We ran r2SCAN on Pr3NiTe [P21/m] and found that its r2SCAN work of adhesion to Ru(0001) is 2.21 J/m^2, its r2SCAN interface energy with Ru(0001) is 1.13 J/m^2 and its ratio of work of adhesion to work of cohesion for the interface with Ru(0001) (DFT-r2SCAN) is 0.393.
When La3Ni2B2N3 [I4/mmm] is calculated with r2SCAN, the r2SCAN work of adhesion to Ru(0001) is 1.76 J/m^2 and the ratio of work of adhesion to work of cohesion for the interface with Ru(0001) (DFT-r2SCAN) is 0.313.